When MoHfN2 [P-6m2, no. 187] (ε_biax = +2% in the (0001) plane) is calculated with PBEsol, the density of states within about 0.2 eV of the Fermi level is 0.630 states/eV per atom, the energy relative to the unstrained cell is 13.28 meV/atom and the mean in-plane stress, positive in tension is 9.876 GPa. When BaSrTi2O6 [P4mm] is calculated with PBE, the volume is 12.8 Å³ per atom. When PtSnS4 [P-3m1, no. 164] is calculated with rVV10, the formation energy is -0.47 eV per atom. We ran PBEsol on NaAgIn2S4 [C2/m] (at 1 GPa) and found that its lattice constant a is 14.52 Å, its lattice constant b is 3.744 Å, its lattice constant c is 6.433 Å, its density is 5.124 g/cm³, its mean distance to the nearest neighbour is 2.647 Å and its shortest distance from Na to its first shell of neighbours is 2.792 Å.